Simulation summary

According to r2SCAN with HSE06's shift, non-crystalline As₄₁Sb₂₀Te₃₀Se₉ (at.%) (remark: a learned potential made the glass) has an index of refraction at 1550 nm of 4.543. According to r2SCAN with HSE06's shift, non-crystalline Sb₃₂Te₆₈ (at.%) (remark: a learned potential made the glass) has an index of refraction at 1550 nm of 5.109. At the r2SCAN with HSE06's shift level, non-crystalline Ge₁₉Te₇₂S₉ (at.%) (remark: a learned potential made the glass) shows an index of refraction at 1550 nm of 4.130. According to r2SCAN with HSE06's shift, non-crystalline Ge₂₈Sb₈Te₆₄ (at.%) (remark: a learned potential made the glass) has an index of refraction at 1550 nm of 4.768. At the r2SCAN with HSE06's shift level, non-crystalline Ge₂₅Sb₄₅Se₃₀ (at.%) (remark: a learned potential made the glass) shows an index of refraction at 1550 nm of 4.839. At the r2SCAN with HSE06's shift level, non-crystalline Ge₃₁Te₄₉Se₂₀ (at.%) (remark: a learned potential made the glass) shows an index of refraction at 1550 nm of 3.754. According to r2SCAN with HSE06's shift, non-crystalline Sb₉Te₅₃S₃₈ (at.%) (remark: a learned potential made the glass) has an index of refraction at 1550 nm of 4.150. According to r2SCAN with HSE06's shift, non-crystalline As₁₃Te₁₅Se₄₁S₃₁ (at.%) (remark: a learned potential made the glass) has an index of refraction at 1550 nm of 2.911. According to r2SCAN with HSE06's shift, non-crystalline Si₅Sb₁₁Se₈₄ (at.%) (remark: a learned potential made the glass) has an index of refraction at 1550 nm of 2.706.